First-principles data

When a (0001) slab of Ga₂Mg (ca. 10 Å thick, outermost gallium exchanged for indium) is calculated with PBEsol (remark: doubtful), the electronic DOS in a window of about ±0.2 eV centered on the Fermi energy is 0.482 states/eV per atom. We ran r2SCAN on Bi substituting for Ge (next to 1 Ge and 3 Sn) in Sn5Ge5Si2 in Pm (1 in 10) (remark: doubtful) and found that its substitution energy is 0.9 eV. When Al₃Co₃NbTa₂Li₃ in Imm2 is calculated with PBEsol, the ΔEf is -0.3 eV atom⁻¹. We ran rev-vdW-DF2 on AlAg₂Ca₅ in Fmmm and found that its electronic DOS in a window of about ±0.4 eV centered on the Fermi energy is 0.671 states/eV per atom. We ran SCAN on Ga₂Hf₆N in Fm-3m and found that its average volume per atom is 18 Å3/atom. When Sb substituting for Sn (site 1 of 2) in Pb2Sn4S3Se3 in P2/m (1 in 8) is calculated with LDA, the calculated E_gap (HOMO-LUMO) is 0.000 eV. When magnesium zirconium trioxide in Pnma is calculated with optPBE-vdW, the calculated VBM–CBM gap is 4.1 eV. We ran r2SCAN on As substituting for Si in SnGe5Si2 in Amm2 (1 in 8) and found that its unit-cell edge length a is 4.063 Å, its b is 8.158 Å, its c is 11.51 Å, its mean dopant-site bond length (CN = 4) is 2.565 Å and its volumetric strain based on volume per atom is 1.307 %. We ran r2SCAN on a Ti₂Sr₃O₆(101) slab in I4/mmm (slab thickness = 3.8 Å) and found that its E_vac − EF is 2.7 eV. When Co_{Ir} in Rh₇Ir in Fm-3m (1 out of 4) is calculated with r2SCAN, the electronic DOS in a window of about ±0.4 eV centered on the Fermi energy is 1.255 states/eV per atom, the spin polarization near EF is -2.04 % and the largest on-site spin moment is 2.137 μB. We ran PBEsol+D3(BJ) on a Rb₄SSe(11-20) slab in R-3m (slab thickness = 8.3 Å) and found that its electron affinity χ is 1.9 eV. When a CdNa₄As₂(11-20) slab in R-3m (slab thickness = 5.1 Å) is calculated with r2SCAN, the electron affinity χ is 2.3 eV.